{"formula": "VMo2S4", "sg": "C2/m", "xc": "DFT (r2SCAN)", "V 3d PDOS per atom integrated over occupied states": 3.8, "centre of gravity of the occupied V 3d states with respect to the top of the valence band [eV]": -1.88, "Mo 4d PDOS per atom integrated over occupied states": 5.1, "centre of gravity of the occupied Mo 4d states with respect to the top of the valence band [eV]": -3.56, "S 3p PDOS per atom integrated over occupied states": 4.5, "centre of gravity of the occupied S 3p states with respect to the top of the valence band [eV]": -4.72}
{"formula": "DyAsO4", "sg": "I41/amd", "xc": "r2SCAN shifted to the HSE06 gap", "refractive index extrapolated to infinite wavelength": 1.79, "ε∞": 3.21, "refractive index at 589 nm": 1.81, "long-wavelength birefringence": 0.090, "birefringence at a wavelength of 589 nm": 0.093, "Abbe number": 58}
{"formula": "Ba2InGeTe5", "sg": "Cmc21", "xc": "r2SCAN+rVV10", "Te 5p partial density of states at the Fermi level per eV per Te atom": 0.48}
{"formula": "Cs2KErF6", "sg": "I4/m", "xc": "hybrid DFT (HSE06)", "remark": "4f levels left out", "theoretical bandgap [eV]": 8.80}